Computed values

Compound & Symmetry & Case & Functional & Remark & Result & experiment \\
\hline
BMo$_{3}$N$_{5}$ & P$\bar{1}$, triclinic & - & DFT-r2SCAN & - & net magnetic moment 0.00 μB/atom & - \\
NiCO$_{3}$·5H$_{2}$O & P1, triclinic & - & r²SCAN+rVV10 & the magnetic order is undecided & net magnetic moment 0.10 μB/atom & - \\
B$_{3}$Cr$_{5}$ (310) surface & I4/mcm, tetragonal & without spin polarization & DFT-r2SCAN & - & work function 4.53 eV & B3Cr5 (I4/mcm): work function 2.72 eV (thermionic emission) \\
CaMnO3 & Pnma & transition: Néel & HSE06 fit to orders, Monte Carlo & - & Néel temperature by the fit to orders in HSE06 66 K & Néel temperature 120 K (perovskite, approximate value) \\
AlFeGaN$_{4}$Sc & P$\bar{3}$m1, trigonal & - & DFT-r2SCAN & - & calculated band gap 0.00 eV & - \\
FeIrV$_{2}$ & Pmmm, orthorhombic & - & DFT-r2SCAN & the magnetic order is undecided & largest atomic moment 3.00 μB; magnetisation 0.66 T; size of the spin polarisation at Fermi level 0.00 %; lead of parallel spins over the best other order 0.0 meV per magnetic atom & - \\
Al$_{2}$MgO$_{4}$ (312) surface & I$\bar{4}$2d, tetragonal & - & DFT-r2SCAN & - & surface energy 1.77 J/m2 & Al2MgO4 (spinel, Fd-3m): mean surface energy 1.8 J/m² (surface enthalpy, derived indirectly, oxide melt solution calorimetry) \\
Al$_{2}$RhSe$_{5}$ & Cmcm, orthorhombic & - & r²SCAN+rVV10 & - & volume 24.5 Å³/atom & - \\
Be$_{4}$O$_{5}$V & P3m1, trigonal & - & r²SCAN+U & - & bulk modulus 200 GPa & - \\
NiFeAl2S5 & P2/m & - & r²SCAN+rVV10 & - & volume 16.8 Å³/atom & - \\
BaRh$_{2}$S$_{6}$Si & C2/m, monoclinic & - & DFT-r2SCAN & - & volume 22.2 Å³/atom & - \\
NbSe$_{4}$Sn & P2/m, monoclinic & - & optB86b-vdW & - & net magnetic moment 0.00 μB/atom & - \\
Al$_{2}$NO$_{3}$Y & Cmcm, orthorhombic & - & DFT-r2SCAN & - & volume 9.7 Å³/atom & - \\
Fe4S3 & P-1 & - & r²SCAN+rVV10 & - & largest atomic moment 2.88 μB; magnetisation 0.00 T; size of the spin polarisation at Fermi level 0.00 % & - \\
GeSi2P4 & C2/m & - & r²SCAN+rVV10 & - & calculated least direct gap 0.69 eV & - \\
CdMn$_{2}$Sn & I4/mmm, tetragonal & - & r²SCAN+rVV10 & - & volume 17.8 Å³/atom & - \\
Mn$_{2}$O$_{5}$Ti & Cc, monoclinic & - & r²SCAN+U & - & calculated band gap 0.71 eV & - \\
P$_{4}$S$_{5}$ & P2$_{1}$, monoclinic & - & r²SCAN+rVV10 & - & density 2.20 g/cm³; energy above competing phases 8 meV/atom; cohesive energy 3.48 eV/atom & density 2.17 g/cm³ (α) \\
anti-Ruddlesden-Popper Ba4Sb2O & I4/mmm & - & DFT-r2SCAN & - & density 5.26 g/cm³; energy above competing phases -56 meV/atom; cohesive energy 4.08 eV/atom & - \\
HfO$_{6}$Th$_{2}$ & P2$_{1}$/c, monoclinic & - & DFT-r2SCAN & - & formation energy -4.03 eV/atom & - \\
Co$_{3}$Zr (11$\bar{2}$3) surface & R$\bar{3}$m, rhombohedral & - & DFT-r2SCAN & - & surface energy 2.37 J/m2 & - \\
BCs$_{7}$O$_{12}$Pb$_{7}$ & R3, rhombohedral & - & r²SCAN+rVV10 & - & net magnetic moment 0.00 μB/atom & - \\
AsBO$_{3}$Se & P$\bar{1}$, triclinic & - & r²SCAN+rVV10 & - & volume 14.9 Å³/atom & - \\
C$_{4}$I$_{5}$K$_{2}$Pt$_{2}$Rb$_{7}$ & P2$_{1}$/m, monoclinic & - & r²SCAN+rVV10 & - & formation energy -0.90 eV/atom & - \\